DFT results

Calculations on BaVNiP2 (No. 119) with r2SCAN meta-GGA yield an elastic modulus C13 of 51.22 GPa, an elastic modulus C33 of 108.7 GPa, an elastic modulus C44 of 38.99 GPa, a maximum local spin moment of 1.267 μ_B, a VRH Poisson's ratio of 0.259 and a longitudinal sound velocity vl (polycrystalline) of 5.112 km/s.
With r²SCAN+D3(BJ)+SOC, we obtain for substitutional Li on the W site in orthorhombic WP2 (substitution level 1/12) (remark: doubtful: it includes the strain energy of another functional's geometry) a substitutional energy of 1.46 eV.